Task: estimate the RPBE on rescaled r2SCAN geometries result for a freestanding 3.02-nm-thick (0001)-oriented thin film of hexagonal MoP (P-6m2) (thickness 19 atomic layers, two Mo-terminated surfaces, plus an ordered top-side H adlayer, areal density 5.5 at./nm², T = 300 K, I ∥ [11-20]) (remark: not checked against measurements).
Answer: ballistic conductance per width 20.8 G₀/nm, ballistic conductance per cross-sectional area 0.529 ×10¹⁵ S/m², ratio to the bulk's ballistic conductance per area 0.876, ratio to the bulk's conductivity (at the same constant relaxation time) 0.578 and ratio to the clean film's ballistic conductance (along the same crystal direction) 0.890